Computed values

With HSE06 ΔSCF on r2SCAN+rVV10 geometries, we obtain for a surface N atom (bonded to 2 Si, and to C of the adsorbate; level with the adsorbate-free surface's top heavy atom; one of 2 alike) beside intact adsorbed CO on β-Si3N4 (10-10) surface without adsorbates (surface coverage 0.76 nm⁻²) (remark: its lab check passed, but had no case like this; a bond of the surface opens) a binding energy E_b of the nitrogen 1s level with respect to the vacuum level of the surface without adsorbates (calibrated to one measured line) of 403.86 eV and a N 1s chemical shift referenced to the substrate's own N 1s line of 0.28 eV.

With r2SCAN ΔSCF on r2SCAN+rVV10 geometries, we obtain for an N atom (in a molecule with no bond to the surface; bonded to 3 C and Al) of intact adsorbed AlH3(NMe3) on α-cristobalite SiO2(101) surface with 4.9 single silanol groups per nm² (surface coverage 0.61 nm⁻²) (remark: its lab check passed, but had no case like this) a binding energy E_b of the nitrogen 1s level with respect to the vacuum level of the surface without adsorbates (calibrated to one measured line) of 406.74 eV.